Calculated properties

Crystal	System	Functional	Remark	Lowest resonant phonon-scattering frequency, sharp or broad, from the scattering phase shifts [THz]
4H-silicon carbide	substitutional I impurity at the C site, 4H, hexagonal C site, charge state +3	HSE06 (partly with r2SCAN force constants) + T-matrix	not checked against measurements; the defect's scattering is probably a little low; a charged defect's resonance can depend on the cell's size; from a small supercell, whose images affect the defect strongly	4.0